[PBEsol+D3] Hg3BeTeS3 [R3m, #160]: calculated band gap = 0.47 eV
[PBEsol] Cs2H2FCl3 [Fmm2, #42]: calculated band gap = 4.93 eV
[PBEsol] lithium hexafluorotantalate [C2/m, #12], on the lattice of LiVF6: calculated band gap = 6.37 eV
[PBEsol] magnesium sulfide [P42/mnm, #136], on the lattice of MgSe: calculated band gap = 2.68 eV